Calculated properties

At the SOGGA level, Sr₂Mn₄PbGe₃ (No. 38) shows a heat of formation of -0.17 eV atom⁻¹.